We ran PBE on pyrite-type NiAs2 in Pa-3 and found that its B0 is 116 GPa. When a two-dimensional structure of InGaSe2 (in the unit cell of InGaS2) is calculated with PBEsol+D3 (remark: doubtful), the VBM depth below vacuum is 5.52 eV. When Co2Pd2SiGe in P3m1 is calculated with LDA, the theoretical energy gap is 0.00 eV. When Y2BiAlO6 in Fm-3m (at 20 GPa) is calculated with PBE, the lattice parameter along the a axis is 7.850 angstrom, the D_calc is 6.999 g cm⁻³, the mean nearest-neighbor separation is 2.020 angstrom and the ⟨d⟩ from the Bi site to its 6 NNs is 2.139 angstrom. When Mg2Cd4ZnSe7 in R3m (uniaxial [0001] strain of +3%, laterally clamped) is calculated with PBEsol, the orientationally averaged effective hole mass (harmonic average) is 0.282 mₑ, the energy difference ΔE with respect to the unstrained lattice is 5.805 meV per atom and the σ_uniaxial (tensile > 0) is 2.479 GPa. We ran r²SCAN on Cs2Tl2Br3Cl3 in Fmm2 (uniaxial strain ε = +0.8% along [010]) and found that its theoretical energy gap is 0.93 eV. We ran PBE on Mg2CdO3 in Immm and found that its theoretical lowest direct bandgap is 2.285 eV. When AuBiS2 in Amm2 is calculated with revPBE+D3(BJ), the theoretical energy gap is 0.00 eV. When InGaAl2Se6 in Cm (+2.4% equibiaxial strain in (001)) is calculated with LDA, the theoretical energy gap is 1.24 eV. When Pt2Ni2GeSi3 in Pm (-1.6% equibiaxial strain in (001)) is calculated with PBEsol, the lattice parameter along the a axis is 5.265 angstrom, the b-axis lattice constant is 3.449 angstrom, the c is 5.956 angstrom, the D_calc is 10.20 g cm⁻³, the mean nearest-neighbor separation is 2.325 angstrom and the minimum distance from Pt to its nearest neighbors is 2.407 angstrom. We ran r²SCAN on KCo4SbO7 in Cmc21 and found that its total magnetic moment per atom is 0.00 Bohr magnetons per atom. We ran PBE on K2NaAlF6 in Fm-3m (-1% equibiaxial strain in (111)) (remark: doubtful) and found that its orientationally averaged effective hole mass (harmonic average) is 3.942 mₑ. When MnFeCo3Ni3 in P4mm is calculated with WC, the total magnetic moment per atom is 1.26 Bohr magnetons per atom. We ran r²SCAN+rVV10 on CoSnH3 in Cmcm and found that its density of electronic states g(E) within roughly 0.2 eV on either side of the Fermi level is 0.373 states/eV per atom. We ran HSE06@PBE on Zn2SSe in P3m1 (under biaxial strain of +2.4% in the (0001) plane, other dimensions fixed) and found that its theoretical energy gap is 2.41 eV. When GeSi7 in R3 (under biaxial strain of -1.5% in the (0001) plane, other dimensions fixed) is calculated with GFN1-xTB (tight binding), the density of electronic states g(E) within roughly 0.2 eV on either side of the Fermi level is 0.141 states/eV per atom, the energy difference ΔE with respect to the unstrained lattice is 5.292 meV per atom and the mean in-plane stress σ∥ (positive = tensile) is -2.762 GPa. We ran WC on Ni2CuSb in Fm-3m and found that its density of electronic states g(E) within roughly 0.2 eV on either side of the Fermi level is 0.541 states/eV per atom and its Fermi velocity averaged over the Fermi surface is 5.844 10⁵ m/s. We ran SevenNet-l3i5 (machine-learned potential) on CaAg2ZrTe4 in Cmm2 and found that its average volume per atom is 29.1 A^3/atom. When famatinite Ga3AlAs4 (+0.5% equibiaxial strain in (100)) is calculated with PET-OMat-S (machine-learned potential), the average volume per atom is 23.9 A^3/atom. We ran PBE on La3Tl in Pm-3m (+1.5% equibiaxial strain in (001)) and found that its theoretical energy gap is 0.00 eV. Measurements on unstrained La3Tl (L1_2, AuCu3 type, Pm-3m) find a band gap of 0 eV (a metal, no gap). When In3P2As in I-4m2 is calculated with PET-OMat-S (machine-learned potential), the Voigt–Reuss–Hill shear modulus is 29.37 GPa, the Young's modulus E in the Hill approximation is 74.58 GPa, the elastic constant C11 is 99.41 GPa, the elastic constant C12 is 21.44 GPa, the elastic constant C13 is 41.13 GPa and the elastic constant C33 is 79.20 GPa. We ran PET-OMat-S+D3(BJ) (machine-learned potential) on CuPt-type InAlP2 (uniaxial strain ε = +0.75% along [11-20]) and found that its energy difference ΔE with respect to the unstrained lattice is 0.371 meV per atom and its σ_uniaxial (tensile > 0) is 0.698 GPa. When Ag2In2Bi in Cm (in the unit cell of Ag2In2Sn) is calculated with PBEsol (remark: doubtful: the k-mesh, or the interpolation on it, may be too coarse), the density of electronic states g(E) within roughly 0.2 eV on either side of the Fermi level is 0.358 states/eV per atom. We ran PBEsol on layered LiNbO2 and found that its lowest optical phonon frequency at Γ (imaginary shown as negative) is 70.48 cm-1, its mean high-frequency relative permittivity is 8.538 and its n∞ (orientational average) is 2.922. When VS2 in Pa-3 (+1% biaxial strain in the (001) plane) is calculated with revPBE, the highest spin moment of any atom is 1.608 μ_B. We ran PBE on V3Zn3B in Fd-3m and found that its average volume per atom is 13.0 A^3/atom. We ran PBEsol on Zr4Al2CN in P-31m and found that its average volume per atom is 16.5 A^3/atom. When Ti4CoAlN2 in P-6m2 (uniaxial strain ε = -3% along [0001]) is calculated with PET-OMAD-S (machine-learned potential), the average volume per atom is 11.9 A^3/atom. We ran PBE on Ni2In3 in P-3m1 (+2% biaxial strain in the (0001) plane, other dimensions held) and found that its lowest optical phonon frequency at Γ (imaginary shown as negative) is 95.22 cm-1. We ran PET-OMat-S (machine-learned potential) on RbZrBr3 in P63/mmc (remark: without LO-TO splitting) and found that its highest optical phonon frequency at Γ is 199 cm-1. We ran PBEsol on Cu4In3ScO8 in P2/m (in the unit cell of Cu4In3GaO8) and found that its mean nearest-neighbor separation is 1.895 angstrom and its ⟨d⟩ from the Sc site to its 6 NNs is 2.108 angstrom. We ran PBEsol on Ge in P63/mmc (remark: doubtful) and found that its Fermi velocity averaged over the Fermi surface is 13.03 10⁵ m/s.